DFT results

compound	system	functional	remark	length of the shortest nitrogen–aluminum bond [angstrom]	largest bond length d(N–Al) [angstrom]	d(N–Si_ads) [angstrom]
bare, unpassivated (101̄0) AlN	surface N atom (bonded to 3 Al, and to Si of the adsorbate; 0.2 Å above the adsorbate-free surface's top heavy atom) beside reacted SiMe3(NHSiMe3) (split into C5H16NSi2 (on Al and N) and CH3 (on Al)), areal coverage of 0.59 per square nanometer	r²SCAN+rVV10	other products may be lower	1.94	1.99	1.75